Simulation summary

At the PBEsol+DMFT level, Al3Ni2W [P4/mmm] shows a largest persistent d-electron local moment in the paramagnet of 0.018 μ_B, an instantaneous d-shell moment (maximum over sites) of 0.924 μ_B and a quasiparticle mass enhancement factor m*/mb of 1.068.

At the DFT-LDA level, Mo2V5 [R-3m] (remark: doubtful) shows a mean density of states in a window of roughly ±0.2 eV centred on EF of 1.228 states/eV per atom.

At the r2SCAN-L level, Nb2V3Al [R-3m] (+2.4% biaxial strain in the (11-20) plane, other dimensions held) shows a mean density of states in a window of roughly ±0.2 eV centred on EF of 1.135 states/eV per atom.

At the vdW-DF-cx level, CuIr2Mg3 [Cmmm] shows a mean density of states in a window of roughly ±0.2 eV centred on EF of 0.241 states/eV per atom.